First-principles data

| Compound | Symmetry | Functional | Result |
|---|---|---|---|
| HfZr2Ga | P4/mmm | DFT (r2SCAN) | resistivity × MFP, worst axis 14.2 ×10⁻¹⁶ Ω m² |
| LaRuAsF | P4/nmm | DFT (r2SCAN) | Bader partial charge averaged over La sites 1.87 e; Bader partial charge averaged over Ru sites -0.38 e; Bader partial charge averaged over As sites -0.63 e; Bader partial charge averaged over F sites -0.86 e |
| Ni4Pt3 | I4/mmm | DFT (r2SCAN) | Bader partial charge averaged over Ni sites 0.23 e; Bader partial charge averaged over Pt sites -0.30 e |
| LiSrInF6 | P312, no. 149 | DFT (r2SCAN) | V/N 14.5 Å3/atom |
| Rb2PdBr3Cl | Amm2 | r2SCAN+rVV10 | b-axis electron effective mass 0.61 m_0; me*[001] 0.71 m_0; electron effective mass along [100] 9.2 m_0 |
| C4H6S4 | P21/c, no. 14 | r2SCAN+rVV10 | per-atom electron population of the occupied C(2p) states 3.2; per-atom electron population of the occupied H(1s) states 0.6; occupied H 1s band center relative to the valence band maximum -5.44 eV; per-atom electron population of the occupied S(3p) states 4.1; occupied S 3p band center relative to the valence band maximum -2.79 eV |
| Rb2CoF4 | I4/mmm, no. 139 | r2SCAN+U | average cobalt spin moment with its induced spin polarisation included 3 μB |
| Tb2Mn3Cu9P7 | P-6, no. 174 | DFT (r2SCAN) | absorption cross section per particle volume (C_abs/V) for a small sphere immersed in water, 400 to 700 nm 12 μm²/μm³; absorption cross section per particle volume (C_abs/V) for a small sphere immersed in water, 700 to 1350 nm 3.2 μm²/μm³ |
| RbBa2MnCl8 | P-1, no. 2 | r2SCAN+U+rVV10 | V/N 29.3 Å3/atom |
| Y3Ni2B2N3 | I4/mmm, no. 139 | DFT (r2SCAN) | yttrium 4d density of states at the Fermi energy per eV per yttrium atom 0.27; nickel 3d density of states at the Fermi energy per eV per nickel atom 0.41; boron 2p density of states at the Fermi energy per eV per boron atom 0.24; nitrogen 2p density of states at the Fermi energy per eV per nitrogen atom 0.075 |
| La2YGe2 | P4/mbm, no. 127 | DFT (r2SCAN) | per-atom electron population of the occupied Ge(4s) states 1.4; EF-referenced center of mass of the occupied Ge 4s partial DOS -7.73 eV; per-atom electron population of the occupied Ge(4p) states 3.0; EF-referenced center of mass of the occupied Ge 4p partial DOS -1.57 eV |
| BaYFeO4 | Pnma, no. 62 | r2SCAN+U | b-axis electron effective mass 4.3 m_0; electron effective mass along [100] 10 m_0; me*[001] 22 m_0 |
| Sc12Os3Br16 | P-1, no. 2 | r2SCAN+rVV10 | minimum Sc–Br interatomic distance 2.65 Å; minimum Sc–Os interatomic distance 2.69 Å |
| Nd12Re5C15 | P-62m, no. 189 | DFT (r2SCAN) | CIELAB lightness L* 71; CIELAB a* (+ red, − green) 0.00; colour coordinate b* 0.00; C* value in CIELAB color space 0.00 |
| CsNa(ClO4)2 | R-3m, no. 166 | DFT (r2SCAN) | V/N 15.5 Å3/atom |
| BaSi(PO4)2 | C2/m, no. 12 | hybrid DFT (HSE06) | calculated electronic band gap 7.40 eV |